Stillinger-Weber (force field) gives Cd2SeTe [I-42d] an average volume per atom of 30.7 Å^3/atom.

TPSS gives Al4Nb3Ti3W2 [I4/mmm] an average volume per atom of 16.3 Å^3/atom.

r2SCAN+D3(BJ) predicts that Ag2Br5ClHf [Cm] has an average volume per atom of 28.4 Å^3/atom.

GGA-PBEsol gives AuPt5 [P2/m] an average volume per atom of 15.3 Å^3/atom.

LDA predicts that S2Te [R-3m] (uniaxial [11-20] strain of +3.6%) has an average volume per atom of 23.7 Å^3/atom.

LDA predicts that La2CoSi [R3m] has an average volume per atom of 25.8 Å^3/atom.

r2SCAN-L predicts that B4Mo3 [Immm] has an average volume per atom of 9.7 Å^3/atom.

r²SCAN predicts that CdMgS2 [P-4m2] has an average volume per atom of 24.0 Å^3/atom.

HSEsol gives Ni2P2Sm [Fmmm] an average volume per atom of 13.9 Å^3/atom.

AM05 predicts that HfRu3Zr2 [P4/mmm] (uniaxial [001] strain of -3%) has an average volume per atom of 16.5 Å^3/atom.

r²SCAN gives AuGeP [R3m] an average volume per atom of 21.8 Å^3/atom.

HSE06 predicts that Ge2NbO8Y [I-4] has an average volume per atom of 10.5 Å^3/atom.

PET-OMAD-S (machine-learned potential) predicts that AlCu2InO4 [C2/m] has an average volume per atom of 11.8 Å^3/atom.

PET-OMat-S (machine-learned potential) gives AuCa2Sr [P4mm] an average volume per atom of 35.2 Å^3/atom.

r²SCAN gives Cl6NaRbTe [P312] (uniaxial [1-100] strain of -1.2%) an average volume per atom of 33.5 Å^3/atom.

PET-OMat-S (machine-learned potential) predicts that Ba2HfMnO6 [Fm-3m] (remark: not the ground state) has an average volume per atom of 13.5 Å^3/atom.